{"compound": "intermetallic Hf5NbFe4", "space_group": "No. 123", "system": "(101) surface plane, 6.1 Å thick layer", "method": "N12", "remark": "doubtful", "N(E) within ~0.2 eV of E_F [states/eV per atom]": 1.163}
{"compound": "Se3Te5V9", "space_group": "No. 1", "method": "PBEsol", "mean separation ⟨d⟩ between tellurium and its 5 closest neighbors [angstrom]": 2.712}
{"compound": "scandium zirconium oxide (Sc2Zr2O7)", "space_group": "No. 12", "system": "(110) surface plane, 15.8 Å thick layer", "method": "HSE06", "electron affinity (EA) [eV]": 2.3}
{"compound": "SrCaCu2As2", "space_group": "P-3m1", "method": "SevenNet-0 (machine-learned potential)", "min. optical phonon freq. at Γ (imag. as negative) [cm^-1]": 64.94}
{"compound": "Hg2Se3Te2Zn3", "space_group": "No. 8", "system": "(010) surface plane, 6.3 Å thick layer", "method": "r2SCAN+D3(BJ)-ATM", "remark": "doubtful: it includes the strain energy of another functional's geometry", "surface energy [J m-2]": 0.4}
{"compound": "vanadium ruthenium germanide (VRu3Ge2)", "space_group": "No. 123", "method": "r²SCAN", "lattice parameter a [angstrom]": 2.999, "length of lattice vector c [angstrom]": 9.032, "crystallographic density D_x [g cm⁻³]": 10.21, "mean distance to the closest neighbouring atom [angstrom]": 2.591, "shortest nearest-neighbor distance [angstrom]": 2.581}
{"compound": "titanium bismuth nitride (Ti6Bi2N)", "system": "(0001)-oriented slab, around 14 Å in thickness, indices relative to the ordered structure's axes, outermost Bi exchanged for Sb", "method": "BEEF-vdW", "spin polarisation near the Fermi level [%]": 0.65, "maximum site-projected spin moment [μB]": 0.487}
{"compound": "C3SiTa2W2", "space_group": "No. 12", "system": "(010) surface plane, 7.7 Å thick layer", "method": "LDA", "work function Φ [eV]": 4.7}
{"compound": "CN3Zr4", "space_group": "No. 123", "system": "(110) surface plane, 11.5 Å thick layer", "method": "rVV10", "work function Φ [eV]": 2.7}
{"compound": "O2Si", "space_group": "No. 36", "system": "neutral Ar interstitial defect, in the oxygen-rich limit, using a cell of 24 atoms", "method": "PBEsol", "formation energy E_f [eV]": 0.2}
{"compound": "barium tantalum arsenide (Ba2TaAs3)", "space_group": "No. 63", "system": "(100) surface plane, 6.4 Å thick layer", "method": "HISS", "calculated VBM–CBM gap [eV]": 0.0}
{"compound": "scandium cobalt germanide (ScCoGe)", "system": "(10-10)-oriented slab, around 11 Å in thickness, indices relative to the ordered structure's axes, outermost Sc exchanged for Ti", "method": "r²SCAN", "remark": "doubtful", "work function Φ [eV]": 4.0}